GdPbBi (I41/amd) was studied in PBE+U, where its magnetic moment per atom equals 0.00 μB per atom.

Al₂PAs (Cm) was studied in PW91, where its m_h* (harmonic average over directions) equals 0.293 m0.